| compound | system | functional | remark | ⁶⁷Zn quadrupolar coupling constant C_Q [MHz] |
|---|---|---|---|---|
| a-InGaZnO4 model prepared by cooling at 3 K/ps | Zn atom (bonded to 4 O; 3.18 Å from the defect) at an O vacancy (charge +2; the missing O was bonded to 2 In and 1 Ga; nearest metals In at 2.5 Å, In at 2.6 Å, Ga at 2.6 Å, Ga at 3.2 Å and Zn at 3.2 Å) | HSE06 on r2SCAN geometries | such values missed their lab check; a learned potential made the glass | -20.0 |
| amorphous In-Ga-Zn oxide (In:Ga:Zn = 1:3:6) | Zn atom (bonded to 4 O at 1.97 to 2.11 Å), defect-free, quenched sample 4 | HSE06 on r2SCAN geometries | such values missed their lab check; a learned potential made the glass | 43.4 |
| amorphous phase of In-Ga-Zn-O with 2:1:1 cation stoichiometry | Zn atom (bonded to 4 O; 3.91 Å from the defect) at an O vacancy holding two H (charge +2; as one H on metal and a hydroxyl; the missing O was bonded to 2 In and 2 Zn; nearest metals Zn at 1.9 Å, In at 2.2 Å, In at 2.2 Å, Zn at 2.6 Å and Zn at 3.5 Å) | LAK on r2SCAN geometries | such values missed their lab check; a learned potential made the glass; the sign means little, as η is near 1 | -17.0 |